DFT results

Within phonons alone in PBEsol, at 300 K, with spin-orbit coupling, Ir2MgSc [Fm-3m] is found to have a phonon-limited electrical resistivity at room temperature including spin-orbit coupling of 5.41 μΩ·cm and an electron mean free path λ at room temperature (with SOC) of 17.6 nm. Within phonons alone in PBEsol, at 300 K, with spin-orbit coupling, PbYb [P4/mmm] is found to have a phonon-limited electrical resistivity at room temperature including spin-orbit coupling of 18.00 μΩ·cm. Al2Th [P6/mmm] was studied in phonons alone in PBEsol, at 300 K, with spin-orbit coupling, where its phonon-limited electrical resistivity at room temperature including spin-orbit coupling equals 21.90 μΩ·cm and its electron mean free path λ at room temperature (with SOC) equals 26.6 nm.